First-principles data

With WC, we obtain for SnSi7 (P3m1) (on the lattice of GeSi7) a density of states within about 0.2 eV of the Fermi level of 0.106 states/eV per atom.
With PBEsol, we obtain for C1 N1 Nb1 Ta1 (Cm) a density of states within about 0.2 eV of the Fermi level of 0.528 states/eV per atom and a mean Fermi velocity of 3.333 10⁵ m/s.